Calculated properties

crystal & system & theory & remark & ΔE relative to the polar state [meV per 10-atom cell] \\
\hline
CuInP$_2$S$_6$-type monolayer CuInP$_2$S$_6$ & nonpolar phase at the polar phase's lattice constants, under +2% biaxial strain & DFT-PBEsol & not checked against measurements & 286.59 \\